| formula | symmetry | case | functional | result |
|---|---|---|---|---|
| B2MnRh5Sc2(110) | P4/mbm, #127 | a half-occupied layer of Mn termination above ScRh2 | DFT-r2SCAN | local moment on the manganese atoms nearest the surface 4.22 μ_B |
| Al8Fe4La(110) | I4/mmm, #139 | a half-occupied layer of LaFe2 termination above 2 Al | DFT-r2SCAN | local moment on the iron atoms nearest the surface 2.80 μ_B |
| L12 Fe3Ga(110) | - | a half-occupied layer of Fe termination above FeGa | DFT-r2SCAN | local moment on the iron atoms nearest the surface 2.92 μ_B |
| CuFeSb(101) | P4/nmm, #129 | Cu termination above Fe | DFT-r2SCAN | local moment on the iron atoms nearest the surface 2.83 μ_B |